Computed values

* BiGeTe3 in R-3: LDA volume 31.4 Å³ per atom
* NiGeTe in Pca21: r²SCAN+rVV10 volume 18.4 Å³ per atom